Simulation summary

## Mg5In [#189]
r2SCAN results
In 5s contribution to N(EF) in states per eV per In atom: 0.16
In 5p contribution to N(EF) in states per eV per In atom: 0.29

## Ba5Rh2Au [#140]
r2SCAN results
Ba 5d contribution to N(EF) in states per eV per Ba atom: 0.79
Rh 4d contribution to N(EF) in states per eV per Rh atom: 0.36
Au 5d contribution to N(EF) in states per eV per Au atom: 0.033